{"compound": "chalcopyrite ZnSiP2", "space_group": "I-42d", "system": "(110) surface, 7.6 Å film", "method": "HSE06@PBE", "electron affinity [eV]": 4.37}
{"compound": "LiAgTe", "space_group": "F4̄3m", "system": "(110) surface plane, 9.2 Å film", "method": "DFT-PBE", "electron affinity [eV]": 3.11}
{"compound": "wurtzite indium mononitride", "space_group": "P6₃mc", "system": "(112̄0) surface plane, 5.3 Å film", "method": "DFT (LDA)", "electron affinity [eV]": 5.13, "experimental value": "InN (P63mc): electron affinity = 5.8 eV (approximate value)"}
{"compound": "InAlN₂", "space_group": "Pmn2₁", "system": "(100) surface plane, 9.9 Å film", "method": "DFT (LDA)", "electron affinity [eV]": 4.52}
{"compound": "yellow thallium monoiodide", "system": "freestanding sheet, 3 layers", "method": "HSE06@PBE", "electron affinity [eV]": 2.76, "experimental value": "TlI (Cmcm): electron affinity = 3 eV (p-type)"}
{"compound": "Si₃As₃N", "space_group": "P6₃/m", "system": "(0001) surface plane, 5.7 Å film", "method": "PBEsol+D3(BJ)", "electron affinity [eV]": 4.31}
{"compound": "HfSnO4", "space_group": "C2/m", "system": "(100) surface, 10.5 Å film", "method": "r2SCAN+rVV10", "electron affinity [eV]": 4.17}
{"compound": "InGaSSe", "system": "freestanding sheet", "method": "BLYP+D3", "remark": "doubtful", "electron affinity [eV]": 4.18}
{"compound": "Li₃GaAl₂O₆", "space_group": "C2/m", "system": "(100) surface plane, 8.7 Å film", "method": "DFT (LDA)", "electron affinity [eV]": 2.98}
{"compound": "B2AsSb", "space_group": "P3m1", "system": "(11-20) surface, 3.6 Å film", "method": "DFT-PBE", "electron affinity [eV]": 4.27}
{"compound": "In₄TeSeS₂", "space_group": "Pm", "system": "freestanding sheet, 1 layer", "method": "DFT (LDA)", "remark": "doubtful", "electron affinity [eV]": 4.95}
{"compound": "Ga4TeSe3", "space_group": "Cm", "system": "sheet, 2 layers", "method": "PBE+D3(BJ)", "electron affinity [eV]": 3.94}